Computed values

amorphous InGaZnO4 of low density (5.53 g/cm³), O atom (bonded to 2 Ga at 1.79 to 1.80 Å), defect-free, quenched sample 3 by r²SCAN with semicore states (remark: such values missed their lab check; a learned potential made the glass) => quadrupole coupling C_Q of ¹⁷O -6.29 MHz
polar orthorhombic (Pca21) ZrO₂ with Y on 6.25% of the cation sites and compensating vacancies on 1.56% of the O sites, Zr₃₀Y₂O₆₃ SQS (one configuration), (111) film strained biaxially by +1%, collective polarization reversal, anions crossing the cation planes, Pbcm-mediated by r2SCAN (remark: the same calculation in r2SCAN+rVV10 missed its lab check; real films switch at far lower fields) => intrinsic coercive field from the path's steepest slope (forward) 16.9 MV/cm, intrinsic coercive field from the path's steepest slope (backward) 15.7 MV/cm
complex formation equilibrium [Ru(H₂O)₆]³⁺ + C₅H₇NO₄²⁻ ⇄ [Ru(C₅H₈NO₄)(OH)(H₂O)₃]⁺ + 2 H₂O in aqueous medium, ligand, in any protonation state: L-glutamate by r²SCAN-D4/SMD//B3LYP-D4 with 12 explicit outer waters (remark: the same calculation in ωB97M-V/SMD missed its lab check; the method's mean absolute error on like measurements is 1.9 log units) => log10 of the binding constant at 25 °C 20.2
Mg-substituted wurtzite ZnO (41.7% cation-site substitution), zero pressure, single Zn₂₈Mg₂₀O₄₈ SQS realization, uniform (no nucleation or domain walls) switching through the layered hexagonal structure by LDA => spontaneous polarization (half the charge switched along c) 83.8 μC/cm²
GeSe₂ glass, reaction Se-Se + HF → Se-F + H-Se of one molecule with one Se-Se bond, at one 2.36 Å bond picked as typical, with the attacked Se bonded to 1 Se and 1 Ge, and the leaving Se to 1 Ge and 1 Se at an angle of 98° to the bond by PBE0-D3(BJ) on r²SCAN+rVV10 geometries (remark: not checked against measurements; a learned potential made the glass) => energy of the molecule beside the bond before it reacts (relative to the free gas and the empty glass) -0.30 eV
bare NiSi(010), in the setting Pnma, whose b is the shortest axis, Cl atom (in Cl4W; bonded to W; one of 2 alike) of reacted WCl6 (split into Cl4W (on Ni and Si) and 2 × Cl (on Si)), coverage 0.89 per nm² by RPBE ΔSCF on r²SCAN+rVV10 geometries (remark: not checked against measurements; the thin slab distorts; the surface is metastable, as it has a lower form; other products may be lower) => core-level Cl 2p3/2 binding-energy shift (relative to Cl bonded to W in gaseous WCl6, after adding the adsorbate-free surface's work function) -2.99 eV
gaseous MoCp2, name: bis(cyclopentadienyl)molybdenum by ωB97M-V without VV10//ωB97X-D3(BJ) => dipole moment 0.01 D
a shorted capacitor of polar (Pca21) Hf0.5Zr0.5O2 (001) between Ti-ended TiN(111) electrodes, 8 cation planes thick, ordered alloy, rock-salt TiN strained to fit the film, abrupt single-domain model, polarization counted from cubic fluorite, with 1/2 F added for each outermost cation at its top interface, polarized toward the top interface by RPBE on r²SCAN+rVV10 geometries (remark: the same calculation in HSE06 missed its lab check; sensitive to spin) => electron barrier (interface that the polarization points away from) 0.83 eV, electron barrier (interface that the polarization points toward) 0.67 eV, hole barrier (interface that the polarization points away from) 3.34 eV, hole barrier (interface that the polarization points toward) 3.50 eV
baddeleyite-type hafnium oxide, Taᵢ, charge -2, spin 1/2, about C1 symmetry, nucleus: Hf with 7 O at 2.11 to 2.27 Å, 3.23 Å from the atom with the most spin by PBEsol on HSE06 geometries (remark: this charge is never the stable one) => net spin on the atom (in its Voronoi cell) 0.080 electrons
antipolar o-Hf₀.₅Zr₀.₅O₂ (100) film (Pbca, freestanding, 3 cation layers thick), clean slab, Hf and Zr on alternating planes, indexed to a 10.0 × 5.2 × 5.1 Å bulk cell by r²SCAN+rVV10 (remark: not checked against measurements; it may have no barrier to the lower form; only metastable) => mean cation Bader charge in cation layer 1 (counted from the face with the higher vacuum level) 2.55 e, mean cation Bader charge in cation layer 2 (counted from the face with the higher vacuum level) 2.65 e, mean cation Bader charge in cation layer 3 (counted from the face with the higher vacuum level) 2.57 e
Σ9 (114)[1-10] symmetric tilt grain boundary in rock-salt HfN by PBEsol + Landauer transport (remark: the same calculation in r2SCAN missed its lab check on pure metals' clean boundaries; its magnetic state is unsure) => specific resistance 2.22 fΩ m², mean electron reflection probability 71.2 %, Landauer conductance per area 0.3208 ×10¹⁵ S/m²
wurtzite cadmium sulfide, Nᵢ by r²SCAN+rVV10 (remark: the spin is unsure; a lower state may be missing) => unpaired electrons (charge +1) 2, unpaired electrons (charge 0) 1, unpaired electrons (charge -1) 0.0, local moment on the N atom (charge +1, in its PAW sphere) 0.70 μB, local moment on the N atom (charge 0, in its PAW sphere) 0.48 μB
coincidence interface of NiAl(110) with Ru(0001), heterointerface cell of 8:15 surface cells at 30°, Ru lattice strained to fit by -0.2% and -2.2% by r2SCAN (remark: this method missed its lab check; an idealized interface) => work of adhesion 3.70 J/m²
ZnMe2 adsorbed on Si(111), with one H on each top Si atom, associative (non-dissociative) adsorption at 0.87 nm⁻² by RPBE-D3//r²SCAN+rVV10 (remark: not checked against measurements) => adsorption energy (negative if bound) -0.29 eV
amorphous indium-zinc oxide (1:3 In:Zn), Zn atom (bonded to 4 O; 3.63 Å from the defect) at interstitial H (charge -1; as a hydroxyl; nearest metals Zn at 2.3 Å, Zn at 2.4 Å, Zn at 2.5 Å, Zn at 2.7 Å and Zn at 2.9 Å) by LAK on r²SCAN geometries (remark: such values missed their lab check; a learned potential made the glass; it may ionize in a larger cell; metals trap two of the electrons, and in HSE06 such forms are almost never as stable as charge +1; includes a lasting rearrangement of the glass) => quadrupole coupling C_Q of ⁶⁷Zn -18.0 MHz
the reaction Ru(C6H6)(chd)* → Ru(C6H6)* + chd* on Al-terminated RuAl(100), chd: 1,3-cyclohexadiene by harmonic transition-state theory on r²SCAN+rVV10//rev-vdW-DF2 (remark: the same calculation in rev-vdW-DF2 missed its lab check on barriers; a lower path, on which other bonds change too, may exist; a much lower path may exist; no saddle, and the path may rise further) => log10 of the forward rate constant in s⁻¹ (200 °C) -25.0, log10 of the forward rate constant in s⁻¹ (300 °C) -18.5, log10 of the forward rate constant in s⁻¹ (400 °C) -13.9, log10 of the backward rate constant in s⁻¹ (300 °C, per site at unit coverages) -40.1, log10 of the reaction probability per collision from the gas (300 °C) -30.2